Calculated properties

compound & space group & case & functional & remark & result \\
\hline
SiSn & P2/m & - & N12 & - & DOS within ~0.4 eV of E$_{F}$ 0.131 states/eV per atom \\
Al$_{5}$As$_{7}$Ga$_{2}$ & R3m & neutral As vacancy (site 2 of 7), 42-atom cell, μ$_{i}$ = μ$_{i}$(pure element) & LDA & doubtful: it includes the strain energy of another functional's geometry & energy of formation 3.5 eV \\